[r2SCAN+D3(BJ)-ATM+SOC] titanium silicide (Ti₅Si₄) (P4₁2₁2, tetragonal), Sb substitutional on Si (Sb_Si) (site 2 of 2), 1 in 16 (remark: doubtful: it includes the strain energy of another functional's geometry): substitution energy = 0.91 eV
[r²SCAN] hafnium tantalum germanide (Hf₂Ta₃Ge₄) (P2₁/c, monoclinic), neutral Ta antisite on the Ge site (Ta_Ge) (next to 1 Ge, 3 Hf and 5 Ta), 36-atom cell: avg. 1NN radial relaxation around the defect (+ outward, − inward) = 0.037 angstrom, largest host-atom relaxation distance = 0.216 angstrom